Calculated properties

Within r²SCAN, Si on Ga's site with added H near the interface of Al2O3 on cation-terminated In0.5Ga0.5As(001) (In0.5Ga0.5As side, 3.7 Å from interface 1, i.e. the upper (001) face of In0.5Ga0.5As with cation termination meeting Al2O3) (remark: one site in one model; includes a wider rearrangement of the stack; not checked against measurements) is found to have a detachment energy of hydrogen as a free atom, with the charge state staying at 0 of 2.30 eV.